According to r2SCAN ΔSCF, an In atom (with a share of the trapped electrons; neighbours O at 2.14, 2.17 and 2.18 Å; nearest metal In at 3.07 Å; 1.49 Å from the defect) at an O vacancy (charge 0; the missing O was bonded to 4 In; nearest metals In at 1.5 Å, In at 2.1 Å, In at 2.2 Å, In at 2.6 Å and Zn at 3.7 Å) in amorphous mixed oxide of indium, gallium and zinc in the atomic proportions 5:1:6 (remark: not checked against measurements; a learned potential made the glass) has an In 3d chemical shift in binding energy, referenced to the average of all In sites in the defect-free film of -0.35 eV.

At the r2SCAN+rVV10 level, a single Ru adatom on Co(0001) with Bi in a quarter of its top layer (remark: not checked against measurements; the search for paths was incomplete; the adatom is metastable, as it's lower once it enters or rearranges the surface; the added element's arrangement is assumed) shows an activation energy for adatom hopping along the easiest direction of 0.525 eV and a surface exchange barrier of 0.535 eV.

According to r2SCAN meta-GGA, an antimony-for-gallium substitution (SbGa) in indium gallium zinc oxide (P2/m) (with its cations ordered, net spin 1 μB at charge +1 and 0 μB at charge 0) (remark: one charge is never the lowest (negative U); from an extrapolated curve; such barriers missed their lab check, and real ones can be far lower) has a non-radiative electron-capture barrier by Marcus theory, starting from charge state +1 of 0.12 eV and a ΔEb for h⁺ capture (Marcus), initial charge state 0 of 0.14 eV.

According to scalar-relativistic r2SCAN, an isolated Zr⁰–Sb⁰ atom pair (lowest electronic state found) has a highest occupied orbital eigenvalue εH at 0.8 Å of -4.24 eV, a highest occupied orbital eigenvalue εH at 0.9 Å of -4.27 eV, a highest occupied orbital eigenvalue εH at 1 Å of -4.07 eV, a highest occupied orbital eigenvalue εH at 1.1 Å of -3.61 eV, a highest occupied orbital eigenvalue εH at 1.2 Å of -3.69 eV and a highest occupied orbital eigenvalue εH at 1.3 Å of -4.07 eV.

According to ωB97M-V//r2SCAN+rVV10, adsorbed HCOOH on a hydroxylated monoclinic HfO2(-111) slab with 2.3 terminal OH, 2.3 bridging OH and 2.3 H2O per square nanometre (coverage 0.76 per nm², reacted: split into CHO2 (on Hf) and H (on O), 1 O-H bond opened) (remark: not checked against measurements; other products may be lower) has an energy change on reactive adsorption of the gas-phase molecule (negative if exothermic) of -1.66 eV.

At the transition-state theory on HSE06-D3(BJ)//r2SCAN+rVV10 level, the reaction C6H6N* + H* → aniline at a full inhibitor layer of aniline (bound by aniline + OH* → C6H6N* + H2O; 2.3 per nm²) on hydroxylated m-ZrO2(-111) with 4.5 bridging OH/nm² (1.33 nm² cell) (remark: r2SCAN+rVV10 missed its lab check on layers' densities and losses) shows a log10 of the net rate per site in s⁻¹ at 150 °C, for this reaction in the absence of competing ones of -3.5, a log10 of the net rate per site in s⁻¹ at 250 °C, for this reaction in the absence of competing ones of 0.6, a log10 of the net rate per site in s⁻¹ at 350 °C, for this reaction in the absence of competing ones of 3.3 and a log10 of the net rate per site in s⁻¹ at 450 °C, for this reaction in the absence of competing ones of 5.3.

According to r2SCAN+rVV10, a Cl atom (bonded to 3 Mo of the surface) of reacted MoOCl4 (split into Cl3MoO (on Mo and O) and Cl (on Mo)) on Mo(110), with half a layer of O in threefold hollows (2×1) (coverage 0.89 per nm²) (remark: other products may be lower) has a minimum adsorbate–substrate bond length d(Cl–Mo) of 2.47 Å, a d_max(Cl–Mo) to the surface of 2.63 Å and a z coordinate relative to the highest non-hydrogen atom of the slab without adsorbate of 0.9 Å.

According to PBEsol ΔSCF on r2SCAN geometries, the gallium-vacancy pair (GaZn–VZn) in zincite (zinc(II) oxide) (charge -1, atom: O with 3 Zn at 1.88 to 1.89 Å, 2.1 Å from the defect) (remark: such values missed their lab check) has an O 1s core-level binding energy shift from the defect-free crystal of -1.41 eV.